DFT results

HfSnSe<sub>2</sub>Te<sub>2</sub> (P3m1, #156) by rev-vdW-DF2 -> density of states within about 0.4 eV of the Fermi energy 0.339 states/eV per atom